When Sc2MgIn5 (space group Amm2) is calculated with r2SCAN meta-GGA, the unscreened Drude ħω_p is 4.29 eV, the lowest bare plasma energy over all polarisations is 4.17 eV, the lowest-energy plasmon is 12.19 eV, the quasi-static Q_LSPR (−ε_1/ε_2) at 633 nm is 0.35, the absorptance averaged over the solar spectrum in the opaque limit is 34 % and the luminous transmittance of a 10 nm thick film is 18 %.
We ran r2SCAN meta-GGA on SrZn₂Al₃ (space group P6/mmm, No. 191) and found that its mean imaginary dielectric constant ε₂ due to interband transitions at wavelengths of 800 to 2500 nm is 38.